{"compound": "TlAuS2", "space_group": "P4bm", "method": "r²SCAN", "formation energy from the elements [eV/atom]": -0.25}